{"formula": "anatase titanium dioxide", "sg": "No. 141", "case": "substitutional yttrium impurity at the titanium site (YTi), net spin 1 μB at charge 0 and 0 μB at charge -1", "xc": "DFT (r2SCAN)", "remark": "the same atoms are lower as another defect; the host also self-traps holes; such energies were too low in their lab check", "vertical excitation energy from the VBM to the defect level, initial charge state 0 [eV]": 1.55}
{"formula": "monoclinic gallium oxide", "case": "sulfur–vacancy complex (SO–VO), on the O site with 3 Ga neighbours at a mean 1.91 Å and the O site with 3 Ga neighbours at a mean 1.91 Å, net spin 1 μB at charge +1 and 0 μB at charge 0, in a metastable form at charge 0", "xc": "hybrid DFT (HSE06)", "remark": "one charge is never the lowest (negative U); such energies were too low in their lab check", "vertical electron photoionization energy of the defect in charge state 0 [eV]": 2.89}
{"formula": "m-hafnium oxide", "case": "calcium–vacancy complex (CaHf–VO), on the O site with 3 Hf neighbours at a mean 2.08 Å, net spin 1 μB at charge -1 and 0 μB at charge -2, in a metastable form at charge -2", "xc": "hybrid DFT (HSE06)", "remark": "such energies were too low in their lab check", "vertical electron photoionization energy of the defect in charge state -2 [eV]": 1.68}
{"formula": "ordered Hf₀.₅Zr₀.₅O₂", "sg": "No. 7", "case": "scandium–vacancy complex (ScHf–VO), on the O site with 2 Hf + 1 Zr neighbours at a mean 2.11 Å, net spin 1 μB at charge +2 and 0 μB at charge +1", "xc": "DD-r2SCAN", "remark": "the host also self-traps holes; such values missed their lab check", "vertical excitation energy from the VBM to the defect level, initial charge state +2 [eV]": 2.22}
{"formula": "corundum (alumina)", "case": "substitutional tantalum impurity at the aluminum site (TaAl), net spin 3 μB at charge -1 and 2 μB at charge -2", "xc": "DFT (r2SCAN)", "remark": "such energies were too low in their lab check", "vertical electron photoionization energy of the defect in charge state -2 [eV]": 2.52, "vertical luminescence energy for valence-band hole capture, initial defect charge -2 [eV]": 4.63}
{"formula": "diamond cubic Si", "sg": "Fd-3m", "case": "S on Si's site next to interstitial F, net spin 0 μB at charge +1 and 1 μB at charge 0", "xc": "DFT (r2SCAN)", "remark": "it has rearranged away from the named sites; depends on the cell's size; such energies were too low in their lab check", "vertical electron photoionization energy of the defect in charge state 0 [eV]": 0.05, "vertical luminescence energy for valence-band hole capture, initial defect charge 0 [eV]": 0.72, "vertical excitation energy from the VBM to the defect level, initial charge state +1 [eV]": 0.75}
{"formula": "c-indium oxide", "case": "substitutional nitrogen impurity at the oxygen site (NO), net spin 1 μB at charge +2 and 0 μB at charge +1", "xc": "hybrid DFT (HSE06)", "remark": "one charge is never the lowest (negative U); such energies were too low in their lab check", "vertical electron photoionization energy of the defect in charge state +1 [eV]": 2.27}